Calculated properties

Within r2SCAN, the (211) surface of CaFe₄Pt₂ in P4₂/mnm is found to have a specific surface energy of 1.62 J/m². Within r2SCAN+rVV10, CsHf₂Ti₄GaSi₉Te₂ in P-4m2 is found to have a ρ of 6.15 g/cm³, a cohesive energy per atom of 5.16 eV per atom and a Fermi-level density of states of 0.19 per eV per atom. Within r2SCAN, a neutral Se monovacancy (V(Se)) in Ca₂MgZnAs₂Se in R3m (Se-rich) is found to have a ΔE_f of 5.11 eV. Pr₂TeSe₂ in I-42d was studied in HSE06 (remark: 4f levels left out), where its theoretical electronic band gap equals 1.87 eV. Within RPBE, Cs₂Pt₄Ge₃Si in P-4m2 (remark: on (001)) is found to have an areal double-layer capacitance C_dl from DFT-RPBE of 11.3 μF/cm² and a potential of zero charge (RPBE) of -2.33 V. Within r2SCAN, Al₂Se₃ in Cc is found to have a ρ of 3.81 g/cm³, an energy relative to the most stable decomposition products of -44 meV/atom and a cohesive energy per atom of 3.96 eV per atom. In the lab, it shows a density of 3.91 g/cm³ (monoclinic). In the lab, Al2Se3 (phase not stated) shows a cohesive energy of 3.93 eV per atom (heats of formation). Within HSE06, NaZr₂N₃ in P-3m1 is found to have a theoretical electronic band gap of 2.83 eV. Ru2ZnAl2 in I4mm was studied in r2SCAN, where its average volume per atom equals 13.4 Å^3/atom. Within r2SCANh, Ti₈SnSi₁₅O₄₈ in P1 is found to have a magnetization M of 0.00 μB per atom. YSc₁₅SnSi₁₅O₅₆ in C2 was studied in r2SCAN, where its ρ equals 4.43 g/cm³, its energy relative to the most stable decomposition products equals 84 meV/atom and its cohesive energy per atom equals 6.69 eV per atom. Within r2SCAN+rVV10, the (201) surface of As₄S₃ in Pnma is found to have a specific surface energy of 0.19 J/m². Within r2SCAN+rVV10, Sr₂Sn in Pnma is found to have a ρ of 4.32 g/cm³, an energy relative to the most stable decomposition products of -68 meV/atom and a cohesive energy per atom of 3.20 eV per atom. Measurements on it find a density of 4.29 g/cm³ (NiSiTi type, X-ray diffraction).